Computed values

Within DFT (r2SCAN), an O atom (bonded to 2 Ga and 1 Zn; 3.24 Å from the defect) at an O vacancy (charge 0; the missing O was bonded to 2 Ga and 1 Zn; nearest metals Ga at 1.3 Å, Zn at 1.8 Å, Ga at 2.4 Å, Ga at 2.9 Å and Zn at 3.5 Å) in Ga-Zn-O in the amorphous phase (Ga:Zn at. ratio 5:1) (remark: not checked against measurements; a learned potential made the glass; with the core hole its sign may differ) is found to have an initial-state O 1s binding-energy shift (relative to its element's mean in the defect-free film) of -0.36 eV and an initial-state O 1s binding-energy shift (relative to the same atom without the defect) of 0.05 eV.
Within DFT (r2SCAN), an O atom (bonded to 4 Zn; 3.61 Å from the defect) at interstitial H (charge -1; as H on metal; nearest metals Zn at 1.7 Å, Zn at 2.0 Å, In at 2.0 Å, In at 2.8 Å and Zn at 3.3 Å) in In-Zn-O in the amorphous phase (In:Zn at. ratio 1:2) (remark: not checked against measurements; a learned potential made the glass; it may ionize in a larger cell; usually not the lowest form at this charge; without the cell's charged background, about 0.2 eV higher per unit of positive charge; with the core hole its sign may differ) is found to have an initial-state O 1s binding-energy shift (relative to its element's mean in the defect-free film) of 0.26 eV and an initial-state O 1s binding-energy shift (relative to the same atom without the defect) of -0.14 eV.
An O atom (neighbours Ga at 1.85 Å (which has 4 O), Ga at 1.92 Å (5 O), Ga at 1.95 Å (4 O); 3.72 Å from the defect) at interstitial H (charge -1; as H on metal; nearest metals In at 1.9 Å, Ga at 1.9 Å, Zn at 2.6 Å, Ga at 2.8 Å and Zn at 3.1 Å) in a-In–Ga–Zn–O with cation ratio In:Ga:Zn = 1:4:1 was studied in DFT (r2SCAN) (remark: not checked against measurements; a learned potential made the glass; usually not the lowest form at this charge; includes a lasting rearrangement of the glass; without the cell's charged background, about 0.2 eV higher per unit of positive charge; with the core hole its sign may differ), where its initial-state O 1s binding-energy shift (relative to its element's mean in the defect-free film) equals -0.19 eV and its initial-state O 1s binding-energy shift (relative to the same atom without the defect) equals -0.47 eV.
An O atom (bonded to 2 Ga and 1 Zn; 2.78 Å from the defect) at an O vacancy (charge 0; the missing O was bonded to 2 Ga and 1 Zn; nearest metals Ga at 1.2 Å, Ga at 1.7 Å, Zn at 2.7 Å, Ga at 3.1 Å and Zn at 3.3 Å) in Ga-Zn-O in the amorphous phase (Ga:Zn at. ratio 1:1) was studied in DFT (r2SCAN) (remark: not checked against measurements; a learned potential made the glass; with the core hole its sign may differ), where its initial-state O 1s binding-energy shift (relative to its element's mean in the defect-free film) equals -0.20 eV and its initial-state O 1s binding-energy shift (relative to the same atom without the defect) equals 0.04 eV.